Computed values

Formula & Symmetry & Case & Functional & Result \\
\hline
CoCNO2H5Cl2 & C2/c & point defect V_O⁰, 48-atom cell & r2SCAN+rVV10 & total magnetic moment per cell 10 μB; largest single-site spin moment (m_max) 2.607 μB \\
HfO8TiZr2 & C2/m & point defect Ti_Zr⁰, 36-atom cell, from the pure elements & MACE-MPA-0+D3(BJ) (machine-learned potential) & energy of formation 0.93 eV \\
Ni2CuIn2 & P-3m1 & Co substituting for Cu, 1 in 6 & HSE06 & substitution energy -0.24 eV \\
AgAuY6Zn4 & I4/mmm & - & r2SCAN & power reflection coefficient at 589 nm 52.16 %; RI at 589 nm 2.708; Im(ñ) at 589 nm 2.982; RI at 193 nm 1.562; Im(ñ) at 193 nm 1.824 \\